Computed values

r²SCAN gives the (001) surface of Ni8BeGe3 in Pm (no spin) a specific surface energy of 1.7 J/m².
r2SCAN+rVV10 gives the (11-20) surface of SbTe2 in P-3m1 (remark: perhaps lowered by a distortion) a specific surface energy of 0.3 J/m².
r²SCAN predicts that Ba<sub>2</sub>Si<sub>3</sub>Te<sub>2</sub>O<sub>12</sub>(101) in Fdd2 (remark: perhaps lowered by a distortion) has a specific surface energy of 0.8 J/m².
r2SCAN+rVV10 gives Sr<sub>4</sub>Ga<sub>8</sub>Ge<sub>15</sub>(321) in I-42m (remark: may be polar) a specific surface energy of 1.1 J/m².
GGA-PBEsol gives Sc<sub>3</sub>O<sub>4</sub>(100) in Fd-3m a specific surface energy of 1.1 J/m².
r²SCAN predicts that NiCu<sub>3</sub>(221) in Pm-3m (no spin) has a specific surface energy of 2.0 J/m².
r²SCAN gives PtS<sub>2</sub>(311) in Fd-3m (remark: may be polar) a specific surface energy of 0.9 J/m².
r²SCAN gives the (321) surface of Cu3Se2S2 in I213 (remark: perhaps lowered by a distortion) a specific surface energy of 0.1 J/m².
r2SCAN+rVV10 gives the (110) surface of In4GeTe5 in I4/m a specific surface energy of 0.4 J/m².
r2SCAN+D4 gives Zr(01-12) in R-3m a specific surface energy of 1.8 J/m². In the lab, Zr (α (hcp), P63/mmc) shows a mean surface energy of 1.9 J/m².
r2SCAN+rVV10 predicts that Ag<sub>3</sub>Ge<sub>2</sub>Si<sub>3</sub>P<sub>6</sub>(110) in I-43m has a specific surface energy of 1.2 J/m².
GGA-PBEsol predicts that GaHf<sub>2</sub>NbO<sub>8</sub>(100) in I-42m has a specific surface energy of 1.3 J/m².
r²SCAN gives the (102) surface of CuBe2BS4 in I-4 a specific surface energy of 0.5 J/m².
r²SCAN predicts that the (100) surface of Cd2Ge2AsP3 in C2 has a specific surface energy of 0.8 J/m².
r2SCAN+D4 gives HfSeS(11-20) in P3m1 a specific surface energy of 0.9 J/m².
r²SCAN predicts that the (211) surface of CoNi2Ga7 in I4/mmm (no spin) has a specific surface energy of 1.2 J/m².
r2SCAN+rVV10 predicts that the (0001) surface of KNaZn2As2 in P-3m1 has a specific surface energy of 0.5 J/m².
r2SCAN+rVV10 predicts that the (111) surface of HfRhBi in F-43m (remark: may be polar) has a specific surface energy of 1.9 J/m².
r²SCAN predicts that GaAl<sub>3</sub>P<sub>2</sub>S<sub>3</sub>(10-1) in P2<sub>1</sub> has a specific surface energy of 0.6 J/m².
r2SCAN+rVV10 gives the (11-28) surface of WMoS4 in P-6m2 a specific surface energy of 1.3 J/m².
GGA-PBEsol predicts that the (10-10) surface of Pd3Pb2Sb in P63/mmc has a specific surface energy of 0.8 J/m².
r²SCAN predicts that Ca<sub>2</sub>Mg<sub>2</sub>Cu<sub>3</sub>Zn<sub>12</sub>(01-15) in R-3m has a specific surface energy of 1.1 J/m².
r²SCAN gives TiO<sub>2</sub>(001) in C2/m a specific surface energy of 0.5 J/m². In experiments on TiO2 (rutile, P42/mnm), the mean surface energy is 2.2 J/m² (anhydrous surface).
DFT-LDA predicts that ErHg<sub>2</sub>In(211) in Fm-3m has a specific surface energy of 0.9 J/m².